Simulation summary

reaction Ti(CH3CH(CH2)CH3)Br3* → Ti(CH3C(CH2)CH3)Br3* + H* on Al-terminated γ-TiAl(110); harmonic transition-state theory on rev-vdW-DF2 (remark: this method missed its lab check on barriers; further bonds break past the saddle); log10 k_fwd (s⁻¹) at 200 °C 5.5; log10 k_fwd (s⁻¹) at 300 °C 6.8; log10 k_fwd (s⁻¹) at 400 °C 7.7; log10 of the site-normalized backward rate constant in s⁻¹ at unit coverages, 300 °C 7.4
low-density amorphous structure of InGaZnO₄ at 5.24 grams per cubic centimetre, O atom (neighbours Zn at 1.81 Å (which has 3 O), Ga at 1.83 Å (4 O), In at 2.10 Å (4 O); 3.99 Å from the defect) at an O vacancy holding one H (charge +1; as H on metal; the missing O was bonded to 2 In and 1 Ga; nearest metals In at 2.0 Å, Ga at 2.0 Å, In at 2.1 Å, Ga at 3.0 Å and In at 3.5 Å); r2SCAN meta-GGA (remark: such values missed their lab check; a learned potential made the glass); ¹⁷O C_Q 5.73 MHz; electric field gradient asymmetry parameter 0.11
Si(001)–HfO₂ interface, Si atom (bonded to 1 O at 1.70 Å and 2 Si at 2.38 to 2.39 Å; 0.0 Å from the defect's centre; 0.3 Å into the Si from the interface) at a Si dangling bond (backed by two Si and one O) (charge -1; 0.3 Å into the Si from the interface) in a stack; HSE06 hybrid DFT (remark: one small model of the interface); ground-state intrinsic atomic orbital charge q_IAO of Si 0.20 e
substitutional Mo on one Si site 2.7 Å below the Si-terminated IrSi(011) surface, axis convention b < a < c; BEEF-vdW on rescaled rev-vdW-DF2 geometries (remark: the same calculation in rev-vdW-DF2 missed its lab check on pure metals; a whole plane shifted sideways, so it may depend on the slab's size; reference state: a whole plane shifted sideways, so it may depend on the slab's size); segregation energy ΔE_seg referenced to a like site 4.5 Å beneath the surface (negative values favour this site) -0.20 eV